When a (010)-oriented Ge₂Ru₂Sr surface (Fddd, no. 70) (7.8 Å thick layer) is calculated with PBEsol+DMFT, the maximum PM-phase persistent d-shell moment is 0.196 μB, the instantaneous d-shell moment (maximum over sites) is 1.477 μB and the quasiparticle mass renormalisation is 1.208.
When a neutral Mn-on-Ga antisite (Mn_{Ga}) in GaMnNiRu (F4̄3m, no. 216) (32-atom simulation cell) is calculated with PBEsol+DMFT, the maximum PM-phase persistent d-shell moment is 3.629 μB and the instantaneous d-shell moment (maximum over sites) is 3.791 μB.
When a (110)-oriented AgMg₂Ni surface (P4/mmm, no. 123) (6.5 Å thick layer) is calculated with PBEsol+DMFT, the maximum PM-phase persistent d-shell moment is 0.062 μB, the instantaneous d-shell moment (maximum over sites) is 0.870 μB and the quasiparticle mass renormalisation is 1.113.
We ran PBEsol+DMFT on a (110)-oriented Al₃Co₂Pd surface (P4/mmm, no. 123) (5.9 Å thick layer) and found that its maximum PM-phase persistent d-shell moment is 0.479 μB, its instantaneous d-shell moment (maximum over sites) is 1.416 μB and its quasiparticle mass renormalisation is 1.605.